Calculated properties

LaCu2SnSb (Cmme), Zn substituting for Cu (5-fold site), 1 in 12 by HSE06 -> substitution energy E_sub 0.68 eV
FeNi2 (101) surface (I41/amd), 10.3-Å-thick slab by PBEsol -> surface energy per unit area 2.82 J/m²